Relaxed structures from a DFT study of Ti(cyclo[CCHCHCHCH])(CH3)2Cp adsorbed on Si/Ti-terminated C54-TiSi2(131) (axes a < b < c)

They can include metastable forms and reference structures, such as a clean host or a free molecule. Learned potentials proposed many of the starting structures, and made any amorphous part.

A slab (C12H15Si80Ti41), relaxed in rev-vdW-DF2 with the first 60 atoms held:
148
Lattice="15.1954 0 0 -5.8496 12.1247 0 0 0 27.5" pbc="T T F"
Si 11.738 0.119 6.04
Si 14.413 0.924 6
Ti 1.853 1.734 6.02
Si 4.489 2.544 6.04
Si 7.165 3.349 6
Ti 9.801 4.159 6.02
Si 12.437 4.969 6.04
Si -0.084 5.774 6
Ti 2.553 6.584 6.02
Si 5.189 7.394 6.04
Si 7.864 8.199 6
Ti 10.5 9.009 6.02
Si -2.059 9.819 6.04
Si 0.616 10.623 6
Ti 3.252 11.434 6.02
Si 3.791 0.17 6.575
Ti 6.427 0.98 6.595
Si 9.063 1.79 6.615
Si 11.738 2.595 6.575
Ti -0.821 3.405 6.595
Si 1.815 4.215 6.615
Si 4.49 5.019 6.575
Ti 7.126 5.83 6.595
Si 9.763 6.64 6.615
Si -2.758 7.444 6.575
Ti -0.122 8.255 6.595
Si 2.514 9.065 6.615
Si 5.189 9.869 6.575
Ti 7.826 10.679 6.595
Si -4.734 11.49 6.615
Si 10.264 0.332 8.302
Ti 12.9 1.142 8.322
Si 0.341 1.952 8.342
Si 3.016 2.757 8.302
Ti 5.652 3.567 8.322
Si 8.288 4.377 8.342
Si 10.963 5.181 8.302
Ti -1.596 5.992 8.322
Si 1.04 6.802 8.342
Si 3.715 7.606 8.302
Ti 6.351 8.417 8.322
Si 8.988 9.227 8.342
Si -3.533 10.031 8.302
Ti -0.897 10.842 8.322
Si 1.74 11.652 8.342
Ti 2.279 0.388 8.898
Si 4.915 1.198 8.918
Si 7.59 2.002 8.878
Ti 10.226 2.812 8.898
Si 12.862 3.623 8.918
Si 0.342 4.427 8.878
Ti 2.978 5.237 8.898
Si 5.614 6.048 8.918
Si 8.289 6.852 8.878
Ti 10.925 7.662 8.898
Si -1.634 8.473 8.918
Si 1.041 9.277 8.878
Ti 3.677 10.087 8.898
Si 6.313 10.898 8.918
Si 8.988 11.702 8.878
Si 14.057 2.162 10.621
Si 6.816 4.577 10.611
Si -0.444 7.006 10.621
Si 7.5 9.431 10.626
Si 0.254 11.861 10.638
Ti 8.727 0.565 10.708
Si 11.355 1.376 10.707
Ti 1.476 2.982 10.672
Si 4.126 3.796 10.675
Ti 9.432 5.405 10.667
Si 12.069 6.219 10.674
Ti 2.171 7.831 10.666
Si 4.814 8.653 10.69
Ti 10.119 10.253 10.674
Si -2.437 11.082 10.68
Si 3.446 1.45 11.17
Ti 6.089 2.208 11.241
Si 11.4 3.863 11.201
Ti -1.154 4.636 11.174
Si 4.143 6.295 11.184
Ti 6.763 7.064 11.213
Si -3.103 8.721 11.162
Ti -0.486 9.476 11.164
Si 4.832 11.133 11.207
Ti 7.495 11.914 11.158
Si 0.734 0.616 11.257
Si 8.694 3.037 11.349
Si 1.431 5.468 11.258
Si 9.36 7.885 11.279
Si 2.133 10.315 11.294
Si 10.741 6.424 12.837
Ti 12.553 2.391 12.878
Si 2.752 3.995 12.902
Ti 5.281 4.792 12.864
Si 7.833 5.562 12.934
Ti -1.971 7.229 12.866
Si 3.429 8.839 12.876
Ti 5.976 9.647 12.914
Si -3.801 11.269 12.905
Ti -1.295 12.091 12.878
Si 7.158 0.697 13.015
Si -0.081 3.165 12.965
Si 0.628 8.032 12.984
Si 8.555 10.439 12.956
Si 10.008 1.596 13.055
Ti 1.947 1.647 13.442
Ti 2.64 6.49 13.442
Ti 10.593 8.918 13.429
Si 0.552 10.442 13.417
Si 6.085 12.123 13.399
Si 14.481 0.771 13.479
Si 4.588 2.401 13.501
Si 12.707 4.807 13.502
Si 0.004 5.636 13.461
Si 5.289 7.226 13.519
Si 7.952 8.042 13.493
Si -1.933 9.67 13.501
Si 7.232 3.186 13.562
Ti 9.88 4.109 13.61
Ti 3.365 11.326 13.743
H 9.308 5.298 15.123
H 10.868 4.401 15.483
C 9.763 4.415 15.677
H 2.416 9.061 15.693
H 5.083 9.551 15.716
C 2.893 10.037 15.717
C 4.288 10.3 15.718
C 2.225 11.288 15.805
C 4.453 11.707 15.821
H 11.264 0.077 15.922
C 9.029 0.237 15.861
H 1.145 11.4 15.882
Ti 8.669 2.352 16.029
H 5.991 3.987 16.074
H 5.8 1.304 16.173
H 11.322 2.168 16.348
C 6.563 3.33 16.723
H 9.669 4.708 16.723
C 6.454 1.915 16.793
C 10.555 2.28 17.136
H 10.811 3.172 17.725
C 7.535 3.738 17.664
H 10.59 1.404 17.799
C 7.349 1.457 17.792
H 7.838 4.764 17.854
H 7.501 0.426 18.094
C 8.033 2.582 18.32
H 8.78 2.563 19.107

A slab (C12H15Si80Ti41), relaxed in rev-vdW-DF2 with the first 60 atoms held:
148
Lattice="15.1954 0 0 -5.8496 12.1247 0 0 0 27.5" pbc="T T F"
Si 11.738 0.119 6.04
Si 14.413 0.924 6
Ti 1.853 1.734 6.02
Si 4.489 2.544 6.04
Si 7.165 3.349 6
Ti 9.801 4.159 6.02
Si 12.437 4.969 6.04
Si -0.084 5.774 6
Ti 2.553 6.584 6.02
Si 5.189 7.394 6.04
Si 7.864 8.199 6
Ti 10.5 9.009 6.02
Si -2.059 9.819 6.04
Si 0.616 10.623 6
Ti 3.252 11.434 6.02
Si 3.791 0.17 6.575
Ti 6.427 0.98 6.595
Si 9.063 1.79 6.615
Si 11.738 2.595 6.575
Ti -0.821 3.405 6.595
Si 1.815 4.215 6.615
Si 4.49 5.019 6.575
Ti 7.126 5.83 6.595
Si 9.763 6.64 6.615
Si -2.758 7.444 6.575
Ti -0.122 8.255 6.595
Si 2.514 9.065 6.615
Si 5.189 9.869 6.575
Ti 7.826 10.679 6.595
Si -4.734 11.49 6.615
Si 10.264 0.332 8.302
Ti 12.9 1.142 8.322
Si 0.341 1.952 8.342
Si 3.016 2.757 8.302
Ti 5.652 3.567 8.322
Si 8.288 4.377 8.342
Si 10.963 5.181 8.302
Ti -1.596 5.992 8.322
Si 1.04 6.802 8.342
Si 3.715 7.606 8.302
Ti 6.351 8.417 8.322
Si 8.988 9.227 8.342
Si -3.533 10.031 8.302
Ti -0.897 10.842 8.322
Si 1.74 11.652 8.342
Ti 2.279 0.388 8.898
Si 4.915 1.198 8.918
Si 7.59 2.002 8.878
Ti 10.226 2.812 8.898
Si 12.862 3.623 8.918
Si 0.342 4.427 8.878
Ti 2.978 5.237 8.898
Si 5.614 6.048 8.918
Si 8.289 6.852 8.878
Ti 10.925 7.662 8.898
Si -1.634 8.473 8.918
Si 1.041 9.277 8.878
Ti 3.677 10.087 8.898
Si 6.313 10.898 8.918
Si 8.988 11.702 8.878
Ti 8.751 0.559 10.637
Si 14.045 2.178 10.633
Si 6.798 4.577 10.631
Si -0.433 7.008 10.607
Si 7.501 9.423 10.611
Si 0.253 11.854 10.644
Si 11.369 1.391 10.674
Ti 1.477 2.982 10.686
Si 4.092 3.787 10.713
Ti 9.419 5.413 10.682
Si 12.048 6.218 10.69
Ti 2.189 7.808 10.665
Si 4.831 8.644 10.666
Ti 10.129 10.269 10.655
Si -2.439 11.049 10.704
Ti 7.46 11.915 11.139
Si 3.439 1.383 11.174
Ti 6.082 2.204 11.207
Si 11.385 3.881 11.18
Ti -1.184 4.651 11.226
Si 4.154 6.282 11.176
Ti 6.774 7.05 11.198
Si -3.134 8.695 11.19
Si 2.166 10.313 11.197
Si 4.863 11.146 11.153
Si 0.725 0.624 11.271
Si 8.667 3.042 11.281
Si 1.425 5.457 11.273
Si 9.385 7.896 11.289
Ti -0.473 9.477 11.268
Si 7.305 0.786 12.889
Si 10.016 1.571 12.878
Ti 12.505 2.392 12.881
Ti 5.266 4.813 12.884
Ti -1.94 7.195 12.853
Si 3.491 8.837 12.872
Ti 5.977 9.655 12.87
Si 8.524 10.432 12.878
Si -3.801 11.321 12.875
Si -0.109 3.148 12.982
Si 2.649 4.031 13.002
Si 7.876 5.586 12.975
Si 10.689 6.46 12.979
Si 0.634 7.942 12.966
Ti -1.23 12.054 13.021
Si 4.473 2.463 13.296
Si 0.9 10.453 13.298
Si 14.381 0.729 13.38
Ti 9.889 4.078 13.447
Ti 2.675 6.511 13.448
Si -1.998 9.625 13.442
Ti 3.386 11.339 13.411
Si 7.211 3.23 13.525
Si 12.544 4.834 13.534
Si -0.018 5.61 13.546
Si 5.336 7.246 13.528
Si 7.881 8.028 13.468
Si 6.056 12.095 13.507
Ti 10.587 9.022 13.607
Ti 1.864 1.649 13.832
H 5.402 0.735 14.67
H 9.618 10.083 14.998
C -0.72 12.009 15.374
C 10.494 9.708 15.615
H 0.221 11.494 15.597
C 0.669 2.21 15.838
H 10.345 8.614 15.801
Ti -2.531 10.691 15.755
H 0.112 0.062 15.876
C 2.319 0.522 15.897
C 0.906 0.805 15.85
C 2.919 1.839 15.939
H -0.303 2.7 15.853
C 1.931 2.851 15.899
H 3.979 2.063 16.033
H 2.103 3.923 15.951
H -1.929 7.59 16.192
H 0.195 9.233 16.234
H 4.877 0.488 16.259
H -4.875 10.221 16.57
C -1.85 8.516 16.758
C -0.732 9.38 16.785
C -2.853 9.082 17.579
C -1.044 10.473 17.637
H -3.823 8.643 17.79
H -0.382 11.297 17.886
C -2.367 10.307 18.112
H -2.897 10.974 18.787

A slab (C12H15Si80Ti41), relaxed in rev-vdW-DF2 with the first 60 atoms held:
148
Lattice="15.1954 0 0 -5.8496 12.1247 0 0 0 27.5" pbc="T T F"
Si 11.738 0.119 6.04
Si 14.413 0.924 6
Ti 1.853 1.734 6.02
Si 4.489 2.544 6.04
Si 7.165 3.349 6
Ti 9.801 4.159 6.02
Si 12.437 4.969 6.04
Si -0.084 5.774 6
Ti 2.553 6.584 6.02
Si 5.189 7.394 6.04
Si 7.864 8.199 6
Ti 10.5 9.009 6.02
Si -2.059 9.819 6.04
Si 0.616 10.623 6
Ti 3.252 11.434 6.02
Si 3.791 0.17 6.575
Ti 6.427 0.98 6.595
Si 9.063 1.79 6.615
Si 11.738 2.595 6.575
Ti -0.821 3.405 6.595
Si 1.815 4.215 6.615
Si 4.49 5.019 6.575
Ti 7.126 5.83 6.595
Si 9.763 6.64 6.615
Si -2.758 7.444 6.575
Ti -0.122 8.255 6.595
Si 2.514 9.065 6.615
Si 5.189 9.869 6.575
Ti 7.826 10.679 6.595
Si -4.734 11.49 6.615
Si 10.264 0.332 8.302
Ti 12.9 1.142 8.322
Si 0.341 1.952 8.342
Si 3.016 2.757 8.302
Ti 5.652 3.567 8.322
Si 8.288 4.377 8.342
Si 10.963 5.181 8.302
Ti -1.596 5.992 8.322
Si 1.04 6.802 8.342
Si 3.715 7.606 8.302
Ti 6.351 8.417 8.322
Si 8.988 9.227 8.342
Si -3.533 10.031 8.302
Ti -0.897 10.842 8.322
Si 1.74 11.652 8.342
Ti 2.279 0.388 8.898
Si 4.915 1.198 8.918
Si 7.59 2.002 8.878
Ti 10.226 2.812 8.898
Si 12.862 3.623 8.918
Si 0.342 4.427 8.878
Ti 2.978 5.237 8.898
Si 5.614 6.048 8.918
Si 8.289 6.852 8.878
Ti 10.925 7.662 8.898
Si -1.634 8.473 8.918
Si 1.041 9.277 8.878
Ti 3.677 10.087 8.898
Si 6.313 10.898 8.918
Si 8.988 11.702 8.878
Ti 8.756 0.545 10.616
Si 14.053 2.155 10.615
Si 6.803 4.57 10.624
Si -0.454 7.02 10.629
Si 7.496 9.417 10.628
Si 0.257 11.868 10.603
Si 11.387 1.367 10.652
Ti 1.464 2.981 10.677
Si 4.102 3.799 10.683
Ti 9.414 5.392 10.701
Si 12.063 6.231 10.685
Ti 2.175 7.837 10.688
Si 4.824 8.647 10.697
Ti 10.118 10.246 10.682
Si -2.433 11.074 10.683
Si 3.432 1.441 11.17
Si 8.703 3.014 11.243
Si 11.415 3.871 11.164
Ti -1.169 4.64 11.176
Si 1.415 5.476 11.25
Si 4.138 6.295 11.183
Ti 6.775 7.038 11.248
Si -3.103 8.72 11.177
Ti -0.473 9.495 11.214
Si 4.849 11.139 11.219
Ti 7.48 11.902 11.205
Si 0.715 0.61 11.267
Ti 6.058 2.221 11.303
Si 9.364 7.879 11.291
Si 2.137 10.33 11.296
Si 7.254 0.682 12.828
Si 10.008 1.557 12.789
Ti 12.529 2.367 12.858
Si 2.683 4.027 12.938
Ti 5.255 4.809 12.861
Si 10.716 6.407 12.905
Ti -1.976 7.242 12.888
Si 3.453 8.875 12.941
Ti 5.989 9.643 12.905
Si -3.793 11.269 12.911
Ti -1.256 12.073 12.878
Si -0.114 3.174 12.96
Si 7.882 5.531 13.043
Si 0.627 8.025 12.98
Si 8.563 10.42 12.971
Ti 1.9 1.646 13.44
Si 4.412 2.391 13.428
Ti 2.645 6.514 13.443
Ti 10.604 8.915 13.446
Si 14.489 0.778 13.481
Ti 9.974 4.041 13.494
Si 12.649 4.807 13.483
Si -0.022 5.635 13.477
Si 5.315 7.241 13.537
Si 7.955 8.031 13.511
Si -1.938 9.683 13.517
Si 0.667 10.462 13.505
Si 6.078 12.088 13.517
Si 7.279 3.183 13.583
Ti 3.353 11.399 13.589
H 8.679 0.793 14.938
H 9.829 2.658 15.037
C 6.956 2.895 15.449
H 6.342 0.74 15.602
H 9.345 4.394 15.562
C 9.873 3.455 15.835
H 10.074 0.083 15.945
C 9.003 0.331 15.903
C 6.515 1.695 16.094
H 10.915 3.637 16.115
H 2.513 11.603 16.184
H 7.317 4.925 16.332
C 7.026 3.886 16.48
Ti 8.619 2.179 17.116
C 6.307 1.949 17.47
H 11.558 1.427 17.587
C 6.618 3.317 17.706
H 5.947 1.231 18.203
C 10.69 1.651 18.204
H 10.829 3.866 18.48
H 3.888 11.77 18.467
C 9.724 0.715 18.653
C 10.301 2.935 18.66
H 6.536 3.839 18.655
C 8.723 1.422 19.359
C 9.084 2.801 19.366
H 7.845 0.989 19.829
H 8.537 3.605 19.848

A slab (C12H15Si80Ti41), relaxed in rev-vdW-DF2 with the first 60 atoms held:
148
Lattice="15.1954 0 0 -5.8496 12.1247 0 0 0 27.5" pbc="T T F"
Si 11.738 0.119 6.04
Si 14.413 0.924 6
Ti 1.853 1.734 6.02
Si 4.489 2.544 6.04
Si 7.165 3.349 6
Ti 9.801 4.159 6.02
Si 12.437 4.969 6.04
Si -0.084 5.774 6
Ti 2.553 6.584 6.02
Si 5.189 7.394 6.04
Si 7.864 8.199 6
Ti 10.5 9.009 6.02
Si -2.059 9.819 6.04
Si 0.616 10.623 6
Ti 3.252 11.434 6.02
Si 3.791 0.17 6.575
Ti 6.427 0.98 6.595
Si 9.063 1.79 6.615
Si 11.738 2.595 6.575
Ti -0.821 3.405 6.595
Si 1.815 4.215 6.615
Si 4.49 5.019 6.575
Ti 7.126 5.83 6.595
Si 9.763 6.64 6.615
Si -2.758 7.444 6.575
Ti -0.122 8.255 6.595
Si 2.514 9.065 6.615
Si 5.189 9.869 6.575
Ti 7.826 10.679 6.595
Si -4.734 11.49 6.615
Si 10.264 0.332 8.302
Ti 12.9 1.142 8.322
Si 0.341 1.952 8.342
Si 3.016 2.757 8.302
Ti 5.652 3.567 8.322
Si 8.288 4.377 8.342
Si 10.963 5.181 8.302
Ti -1.596 5.992 8.322
Si 1.04 6.802 8.342
Si 3.715 7.606 8.302
Ti 6.351 8.417 8.322
Si 8.988 9.227 8.342
Si -3.533 10.031 8.302
Ti -0.897 10.842 8.322
Si 1.74 11.652 8.342
Ti 2.279 0.388 8.898
Si 4.915 1.198 8.918
Si 7.59 2.002 8.878
Ti 10.226 2.812 8.898
Si 12.862 3.623 8.918
Si 0.342 4.427 8.878
Ti 2.978 5.237 8.898
Si 5.614 6.048 8.918
Si 8.289 6.852 8.878
Ti 10.925 7.662 8.898
Si -1.634 8.473 8.918
Si 1.041 9.277 8.878
Ti 3.677 10.087 8.898
Si 6.313 10.898 8.918
Si 8.988 11.702 8.878
Si 14.041 2.155 10.62
Si 6.794 4.568 10.635
Si -0.455 7.019 10.619
Si 7.496 9.422 10.623
Si 0.251 11.879 10.621
Ti 8.743 0.538 10.651
Si 11.373 1.377 10.668
Ti 1.465 2.983 10.681
Si 4.101 3.797 10.701
Ti 9.416 5.398 10.692
Si 12.072 6.236 10.677
Ti 2.17 7.826 10.682
Si 4.82 8.637 10.678
Ti 10.118 10.254 10.671
Si -2.431 11.073 10.682
Si 11.418 3.875 11.142
Si 3.409 1.422 11.192
Si 8.732 3.014 11.181
Ti -1.176 4.641 11.191
Si 4.141 6.274 11.171
Ti 6.779 7.048 11.212
Si -3.108 8.726 11.18
Ti -0.481 9.497 11.22
Si 4.85 11.133 11.173
Ti 7.46 11.898 11.181
Si 0.712 0.612 11.289
Si 1.402 5.47 11.251
Si 9.366 7.895 11.276
Si 2.116 10.317 11.272
Ti 6.051 2.22 11.379
Si 7.247 0.663 12.918
Si 9.96 1.579 12.94
Ti 12.499 2.394 12.874
Si -0.122 3.153 12.945
Si 2.688 3.999 12.912
Ti 5.259 4.801 12.929
Si 10.707 6.445 12.888
Ti -1.975 7.249 12.887
Si 3.436 8.854 12.918
Ti 5.973 9.657 12.884
Si -3.806 11.274 12.895
Ti -1.247 12.083 12.89
Si 7.902 5.601 12.994
Si 0.614 8.008 12.96
Si 8.573 10.442 12.968
Si 14.376 0.759 13.44
Ti 9.984 4.086 13.382
Ti 2.631 6.504 13.419
Si 5.299 7.266 13.441
Ti 10.591 8.933 13.443
Ti 3.378 11.334 13.447
Si 7.463 3.238 13.451
Si 12.616 4.835 13.508
Si -0.023 5.622 13.497
Si 7.926 8.065 13.502
Si -1.959 9.694 13.517
Si 0.693 10.462 13.506
Si 6.014 12.109 13.5
Ti 1.884 1.638 13.577
Si 4.436 2.408 13.592
C 5.342 3.361 15.058
H 1.018 2.4 15.238
H 1.352 0.593 15.272
C 6.801 3.073 15.337
H 7.092 2.058 15.626
C 5.122 4.67 15.583
H 4.161 5.172 15.626
C 1.625 1.583 15.746
H 6.08 0.194 15.982
Ti 3.696 2.127 16.175
C 7.273 4.175 16.178
H -2.151 11.146 16.189
C 6.293 5.124 16.288
H 2.267 4.34 16.46
H 8.278 4.238 16.598
C 5.317 0.462 16.711
H 1.134 1.529 16.726
H 6.378 6.087 16.79
C -1.795 11.957 16.822
C 2.751 3.725 17.246
C 5.382 1.494 17.685
H 6.207 2.186 17.838
H 3.471 4.351 17.797
C 3.34 0.467 17.867
H 1.968 3.398 17.946
H 2.335 0.216 18.195
C 4.158 1.494 18.403
H 3.897 2.16 19.22
